Experimentally, the (110) surface of InP (F-43m) has an ionisation energy of 5.68 eV (single crystal, (110) face, photoelectric threshold). A (110)-oriented surface of InP (film thickness 10.4 Å) was studied in r2SCAN, where its ionization potential equals 5.41 eV.
P substituting for Se (next to 3 Mo) in TaMoS2Se2 in P3m1 (1 in 8) was studied in optB88-vdW (remark: doubtful: it includes the strain energy of another functional's geometry), where its substitutional energy equals 1.21 eV.
Within LDA, the (001) surface of ReSTe in F-43m (15.1 Å film) (remark: doubtful: it includes the strain energy of another functional's geometry) is found to have a γ$_{surf}$ of 0.82 J m-2.
Eu3Zn6As4P2 in C2/m was studied in MACE-MPA-0 (machine-learned potential), where its shear sound speed (polycrystalline) equals 2.275 km/s and its Debye temperature derived from elastic moduli equals 271.8 K.
Within PBE, the (11-20) surface of CdHgTe2 in R3m (7.1 Å film) is found to have an average nearest-neighbour interatomic distance of 2.822 Å, a vertical distance between the film's topmost and bottommost nuclei of 5.089 Å and a min. internuclear distance of 2.805 Å.
A (100)-oriented surface of ZrGa2-type TiAl$_{2}$ (film thickness 3.9 Å) was studied in PBEsol, where its γ$_{surf}$ equals 1.91 J m-2.
Te replacing P in GaP (1 of 16 replaced) was studied in PBEsol, where its lattice parameter along the a axis equals 5.473 Å, its average distance from the impurity site to the 4 nearest atoms equals 2.650 Å and its lattice volume change on a per-atom basis equals 2.112 %.
The (001) surface of rutile MgF2 in P42/mnm (7.7 Å film) was studied in WC (remark: doubtful: it includes the strain energy of another functional's geometry), where its γ$_{surf}$ equals 1.02 J m-2.
A (110)-oriented film of Al (thickness ≈ 7 Å, Ag substituted for the outermost Al) was studied in PW91, where its density of electronic states g(E) within roughly 0.2 eV on either side of the Fermi level equals 0.345 states/eV per atom.
A (100)-oriented surface of In$_{3}$Al$_{2}$As$_{2}$Sb$_{3}$ in Imm2 (film thickness 4.4 Å) was studied in PBE+D3(BJ), where its ionization potential equals 4.94 eV.
Cl replacing Se (site 3 of 4) in Hf$_{3}$ZrSe$_{8}$ in P$\bar{3}$m1 (1 of 24 replaced) was studied in LDA (remark: doubtful), where its total spin moment m$_{s}$ of the cell equals 0.403 Bohr magnetons and its maximum local spin moment equals 0.066 Bohr magnetons.
Within r2SCAN, a (100)-oriented surface of alpha-PbO2-type GeO$_{2}$ in Pbcn (film thickness 8.6 Å) is found to have an ionization potential of 8.79 eV.
Cs$_{4}$BaBr$_{6}$ in R$\bar{3}$c was studied in PBE, where its V/N equals 47.8 Å3/atom.
Within PBE, a neutral Li monovacancy in NaLiTaNbO$_{6}$ in R3 (40-atom host supercell) is found to have a total spin moment m$_{s}$ of the cell of 1 Bohr magnetons and a maximum local spin moment of 0.097 Bohr magnetons.
Within PBEsol, a two-dimensional (2D) nanosheet of VSnSeS$_{3}$ is found to have a total magnetic moment per atom of 0.11 μB/atom.
Within MACE-MPA-0 (machine-learned potential), TiWCo4 in P-6m2 is found to have a V/N of 12.3 Å3/atom.